Formula	System	experiment	Method	Remark	Result
polar o-ZrO2 co-doped on the cation sublattice with Ga (12.5%) and Ta (12.5%)	no applied stress, one SQS realization with cell contents Zr24Ga4Ta4O64	-	PBEsol	not checked against measurements	lattice constant a 5.272 Å; lattice constant b 4.995 Å; lattice constant c 5.032 Å
cubic rocksalt (B1) AlN with zinc and silicon substituting 25% and 25% of the cations, respectively	no applied stress, one SQS realization with cell contents Al24Zn12Si12N48	-	r2SCAN	not checked against measurements	lattice constant a 4.077 Å
zinc blende AlN co-doped with 4.17% Sr and 4.17% Sn on the cation sites	no applied stress, one SQS realization with cell contents Al44Sr2Sn2N48	-	r2SCAN+rVV10	not checked against measurements	lattice constant a 4.435 Å
GaN, layered hexagonal, buckling suppressed by constraint, Lu dopant on 33.3% of cation sites	no applied stress, one SQS realization with cell contents Ga32Lu16N48	-	PBEsol	not checked against measurements	lattice constant a 3.511 Å; lattice constant c 4.671 Å
Y-substituted wurtzite Al0.67Sc0.33N (8.33% cation-site substitution)	(0001) film, -1% epitaxial strain, one Al28Sc16Y4N48 SQS supercell	-	PBEsol	not checked against measurements	lattice constant a 3.300 Å; lattice constant c 5.063 Å
CdI2-type RhTe2	-	a = 3.92, c = 5.41 Å (CdI2 type, high-temperature)	r2SCAN	without dispersion, so weakly bound layers or chains may lie too far apart	lattice constant a 3.938 Å; lattice constant c 5.527 Å
perovskite BaSnO3	(110) film at 0% biaxial strain, space group C2/m, pseudocubic axes a ≤ b	-	LDA	not checked against measurements; its symmetry isn't settled	lattice constant a 4.083 Å; lattice constant b 4.088 Å; lattice constant c 4.085 Å; volume per formula unit 68.18 Å³; mean bond angle at the anions that join octahedra 176.3 degrees
Al0.83Sc0.17N in the NaCl (B1) structure containing 8.33% gadolinium on the metal sites	no applied stress, one SQS realization with cell contents Al36Sc8Gd4N48	-	r2SCAN	not checked against measurements	lattice constant a 4.240 Å